Simulation summary

AsSc2 (space group Pnma) by DFT (r2SCAN) => average partial charge on scandium by Bader partitioning 1.13 e, average partial charge on arsenic by Bader partitioning -2.26 e
MgO6PtSc2 (space group R-3) by DFT (r2SCAN) => hole eff. mass (ab plane) 2.1 m0, m_h* along c 1.8 m0
Y2RhIr (space group P4/mmm) by DFT (r2SCAN) => crystallographic density D_x 9.84 g/cm3
HfIr6Ti (space group P4/mmm) by DFT (r2SCAN) => ω_p 5.42 eV, Fermi velocity v_F (rms) 4.76 ×10⁵ m/s, ρ·λ 8.80 ×10⁻¹⁶ Ω m², smallest principal plasma frequency 5.29 eV, max. plasma freq. 5.67 eV, ρλ along the most favorable axis 8.12 ×10⁻¹⁶ Ω m²
Ag3GeTe4 (space group I-42m) by r2SCAN+rVV10 => Ge–Te nearest-neighbor distance 2.61 Å, Ag–Te nearest-neighbor distance 2.73 Å
Se2TlY (space group R-3m) by r2SCAN+rVV10 => Tl 6s electron count per atom (filled states) 1.9, band center ε_6s − E_VBM of occupied Tl states -4.98 eV, Tl 6p electron count per atom (filled states) 0.9, Y 4d electron count per atom (filled states) 1.8, Se 4p electron count per atom (filled states) 4.7, band center ε_4p − E_VBM of occupied Se states -2.69 eV
SnTe4Y2 (space group C2/m) by r2SCAN+rVV10 => shear modulus μ 18.3 GPa, E 46.9 GPa, Poisson ratio 0.28, crystallographic density D_x 5.46 g/cm3, bulk modulus (K) 35.2 GPa, A^U 0.15
S4Ti3 (space group Cmmm) by DFT (r2SCAN) => V/N 17.1 Å³ per atom